Computed values

At the DFT-PBEsol level, a (101̄0)-oriented Al₃NiNb₂ surface [P6₃/mmc, #194] (8.9 Å film) shows a density of states within about 0.2 eV of the Fermi level of 0.657 states/eV per atom.

At the r2SCAN+D3(BJ) level, a two-dimensional (2D) nanosheet of Zr₄Se₃Te₅ [Pm, #6] (1 layer) shows a density of states within about 0.2 eV of the Fermi level of 0.143 states/eV per atom.

At the DFT-PBEsol level, the (110) surface of Ni2VP3 [Pmc21] (9.0 Å film) shows a density of states within about 0.2 eV of the Fermi level of 0.517 states/eV per atom.

At the optPBE-vdW level, the (11-20) surface of MgScAu2 [P63/mmc] (11.3 Å film) shows a density of states within about 0.2 eV of the Fermi level of 0.810 states/eV per atom.

According to DFT (LDA), Rh₂BaGeP [I4mm, #107] has a density of states within about 0.2 eV of the Fermi level of 0.432 states/eV per atom.

According to HISS, a (110)-oriented Mo₃V₅ surface [P4/mmm, #123] (6.4 Å film) (remark: doubtful) has a density of states within about 0.2 eV of the Fermi level of 0.762 states/eV per atom.

According to DFT-PBEsol, the (001) surface of Ti8C2N [C2/m] (9.0 Å film) has a density of states within about 0.2 eV of the Fermi level of 1.233 states/eV per atom.

According to HSE03, a (110)-oriented Ag₃PdSc₄ surface [P4/mmm, #123] (9.4 Å film) (remark: doubtful: the k-mesh, or the interpolation on it, may be too coarse) has a density of states within about 0.2 eV of the Fermi level of 0.695 states/eV per atom.